Relaxed structures from a DFT study of the aqueous cleavage of the Si-N bond of Si(NHSiH3)2(NH2)-NHSiH3 (a cluster model of silicon nitride) by HF with H3O⁺; 3 further explicit waters, its parts already together

They can include metastable forms and fragments. Learned potentials proposed many of the starting structures.

An intermediate (1 F, 24 H, 4 N, 4 O and 4 Si atoms, charge +1, singlet), relaxed in B3LYP-D4 in a continuum of water:
37
pbc="F F F"
N -0.282 1.156 1.268
Si -0.272 -0.76 0.825
N 1.326 -0.92 1.434
Si 2.306 -2.351 1.416
N -0.406 -0.27 -0.966
Si -0.688 -1.545 -2.222
N -1.783 -0.978 1.616
Si -2.66 -2.464 1.796
F -0.267 -2.42 0.339
O -2.132 1.998 -0.951
O -0.28 3.101 -2.62
O 1.725 1.423 -1.737
O 2.412 2.339 0.731
H -1.056 1.659 0.815
H -0.385 1.297 2.278
H 1.774 -0.108 1.854
H 2.589 -2.841 0.044
H 3.599 -1.983 2.052
H 1.717 -3.474 2.188
H -1.158 0.455 -1.048
H -1.923 -2.274 -1.887
H 0.505 -2.404 -2.3
H -0.862 -0.794 -3.485
H -2.212 -0.178 2.08
H -1.884 -3.512 2.507
H -3.114 -3.032 0.503
H -3.862 -2.147 2.61
H 2.104 1.761 -0.889
H 0.591 1.641 1.004
H -3.01 1.961 -1.359
H -1.557 2.495 -1.587
H 0.502 2.562 -2.352
H -0.027 4.021 -2.448
H 2.477 1.15 -2.284
H 0.453 0.267 -1.241
H 2.614 3.284 0.811
H 3.126 1.885 1.205
